Task: estimate the r²SCAN result for EuGe2-type strontium digermanide (022̄1).
Answer: work function 3.56 eV

Task: estimate the r²SCAN result for FePt₂ (101) [I4/mmm].
Answer: work function 4.56 eV

Q: What does r2SCAN+rVV10 give for L10 NiPt (001) [P4/mmm]?
A: The work function is 4.31 eV.

Task: estimate the r2SCAN+rVV10 result for CrB-type strontium monosilicide (010).
Answer: work function 1.78 eV

Q: What does r2SCAN+rVV10 give for Hg₈Bi (110) [P1̄]?
A: The work function is 4.30 eV.

Q: What does PBEsol give for Pd₁₂Te (0001) [R3̄]?
A: The work function is 5.22 eV.

Q: What does r²SCAN give for Fe₅Co₂ (101̄0) [R3̄m]?
A: The work function is 4.14 eV.

Q: What does r²SCAN give for SrIrIn₄ (012) [Pmma]?
A: The work function is 3.84 eV.

Q: What does r²SCAN give for the (10-12) surface of Ru2B3 [P63/mmc]?
A: The work function is 4.87 eV.

Task: estimate the r2SCAN+rVV10 result for V₅Ru₂Os (314) [I4/mmm].
Answer: work function 4.23 eV

Q: What does r2SCAN+rVV10 give for the (131) surface of Nb3B3C [Cmcm]?
A: The work function is 4.17 eV.

Measurements on the (310) surface of Mo (Im-3m) find a work function of 4.13 eV ((310) face, relative to emitter average, field emission).
Q: What does r²SCAN give for the (310) surface of Mo [Im-3m]?
A: The work function is 3.84 eV.

Q: What does PBEsol give for the (101) surface of LaAu3In4 [P4/mmm]?
A: The work function is 3.72 eV.

Q: What does r²SCAN give for ScFe₆Ge₆ (101̄1) [P6/mmm]?
A: The work function is 4.61 eV.

Task: estimate the r²SCAN result for the (210) surface of Zr3Al2N [P4132].
Answer: work function 3.61 eV

Q: What does r²SCAN give for GdAu (110) [Cmcm]?
A: The work function is 3.78 eV.

Task: estimate the r²SCAN result for Zr₂Cu (100) [I4/mmm].
Answer: work function 3.44 eV

Q: What does r²SCAN give for HoIrSi₂ (001) [Cmcm]?
A: The work function is 4.22 eV.

Task: estimate the r²SCAN result for the (310) surface of TaMo2Be2 [P4/mbm].
Answer: work function 4.23 eV

Task: estimate the r²SCAN result for the (11-24) surface of PaZnGa [P63/mmc].
Answer: work function 3.59 eV

Task: estimate the r²SCAN result for CuAu-I-type MnPd (101).
Answer: work function 4.67 eV

Q: What does r2SCAN+rVV10 give for the (114) surface of TaW3 [Immm]?
A: The work function is 4.47 eV.

Q: What does r²SCAN give for the (001) surface of Hf2Pd3P3 [Pnma]?
A: The work function is 4.63 eV.

In experiments on Ni2Si (Pnma), the work function is 4.79 eV (polycrystal).
Task: estimate the r²SCAN result for dinickel silicide (101̄1) [P6̄2m] (treated as non-magnetic).
Answer: work function 4.70 eV

Task: estimate the r²SCAN result for Ti₃VMo (103̄) [P2₁/m].
Answer: work function 4.32 eV

Q: What does r²SCAN give for Fe₈Al₂Si (201̄) [C2/m]?
A: The work function is 4.55 eV.

Task: estimate the r²SCAN result for Mg₂ZrCu (100) [I4/mmm].
Answer: work function 3.59 eV

Q: What does r2SCAN+rVV10 give for Ta₃NbB (101) [Cmcm]?
A: The work function is 4.70 eV.

Q: What does r²SCAN give for FePt₅ (010) [Cmmm]?
A: The work function is 5.36 eV.

Q: What does r²SCAN give for AuPb (213̄0) [P6₃/mmc]?
A: The work function is 4.00 eV.

Task: estimate the r²SCAN result for Pr₂Ni (101̄) [C2/m].
Answer: work function 2.57 eV

Task: estimate the r²SCAN result for Sc₄GeSe₂ (011) [Cmcm].
Answer: work function 2.93 eV